Computed values

orthorhombic dicobalt silicide, (0 1 3) surface, slab: large / RPBE / ΔE_O (RPBE): -0.305 eV
chalcopyrite BeSnP2 / DD-RSH-CAM with spin-orbit coupling / calculated energy band gap: 1.67 eV
In2GeTe (space group I-42d), start: r²SCAN / G0W0 from r2SCAN / G0W0-corrected r2SCAN minimum direct band gap: 0.44 eV / r2SCAN-based G0W0 direct–fundamental gap difference: 0.00 eV
InGa3O6 (space group Cm, No. 8) / r²SCAN / density: 5.95 g cm⁻³ / decomposition energy ΔEd (compound minus competing phases): 96 meV/atom / cohesion energy: 4.69 eV/atom